Simulation summary

Formula	Symmetry	System	Theory	Result
Hf2Pd3Cu	P4mm, no. 99	-	DFT (r2SCAN)	modulus of rigidity (G) 65 GPa; Young's modulus E 173 GPa
Sr2SiSe2S2	Ama2, no. 40	-	a model fitted to full electron-phonon transport (PBEsol, on bands fitted to HSE06's, with spin-orbit coupling)	peak directionally averaged thermoelectric power factor for holes, predicted by a model fit to full matrix elements 2.1 μW/(cm K²); optimized power factor S²σ for electron doping (directional mean, model calibrated on full matrix elements) 3.2 μW/(cm K²)
Ir2Au	P-3m1, no. 164	-	DFT (r2SCAN)	volume per atom 15.2 Å3/atom
FeCo8	I4/mmm, no. 139	(301) face	DFT (r2SCAN)	surface energy σ 2.42 J/m2
KFeCr2O8	C2/m, no. 12	-	r²SCAN+U	maximum on-site magnetic moment 3.99 Bohr magnetons; net magnetization 0.00 T; energy gain of the FM state over the most stable alternative spin configuration -7 meV per magnetic atom
CaGe	Cmcm, no. 63	(010) face	r²SCAN+rVV10	surface energy σ 0.65 J/m2
Sc3SiSe2	C2/c, no. 15	-	DFT (r2SCAN)	formation energy -1.54 eV per atom
double hexagonal close-packed praseodymium	-	(10-13) face	DFT (r2SCAN)	surface energy σ 0.87 J/m2